At the r²SCAN level, a (111) slab of PdNiTa (space group No. 129) (spin-unpolarized) shows an E$_{surf}$ of 2.20 J/m^2.
According to r2SCAN+rVV10, the (131) surface of Sr2PaN3 (space group C2/m) has an E$_{surf}$ of 0.91 J/m^2.
At the r²SCAN level, a (100) slab of Ag$_2$SiS$_3$ (space group No. 14) (remark: perhaps lowered by a distortion) shows an E$_{surf}$ of 0.30 J/m^2.
At the r²SCAN level, a (001) slab of Cu$_3$BaSi (space group No. 51) shows an E$_{surf}$ of 0.63 J/m^2.
At the r2SCAN+rVV10 level, a (100) slab of CoTe$_3$ (space group No. 204) shows an E$_{surf}$ of 0.30 J/m^2.
At the r2SCAN+rVV10 level, a (10-11) slab of NbKTe$_2$ (space group No. 194) shows an E$_{surf}$ of 0.52 J/m^2.
According to r2SCAN+rVV10, a (001) slab of Ir$_2$RuPdTe$_8$ (space group No. 2) has an E$_{surf}$ of 0.71 J/m^2.
According to r²SCAN, a (211) slab of Mg$_{17}$Si$_{12}$ (space group No. 217) has an E$_{surf}$ of 0.50 J/m^2.
At the r2SCAN+U level, a (-212) slab of Sc$_2$Ni$_7$O$_{10}$ (space group No. 2) shows an E$_{surf}$ of 1.16 J/m^2.
At the r2SCAN+rVV10 level, a (11-1) slab of ScHf$_2$Ge$_4$VSe$_{12}$ (space group No. 5) (remark: perhaps lowered by a distortion) shows an E$_{surf}$ of 0.35 J/m^2.
According to r²SCAN, a (0001) slab of CuNi$_2$Co$_3$Te$_2$ (space group No. 156) has an E$_{surf}$ of 0.06 J/m^2.
At the GGA-PBEsol level, a (111) slab of IrBaAs$_2$ (space group No. 63) shows an E$_{surf}$ of 0.78 J/m^2.
According to r2SCAN+rVV10, a (20-21) slab of Al$_3$SbTe$_6$ (space group No. 163) has an E$_{surf}$ of 0.28 J/m^2.
According to r²SCAN, a (01-18) slab of ZnCdSeS (space group No. 160) has an E$_{surf}$ of 0.34 J/m^2.
At the r2SCAN+rVV10 level, a (101) slab of Ag$_2$Pt (space group No. 71) shows an E$_{surf}$ of 1.44 J/m^2.
According to r²SCAN, a (011) slab of IrY$_2$LaN (space group No. 63) has an E$_{surf}$ of 1.03 J/m^2.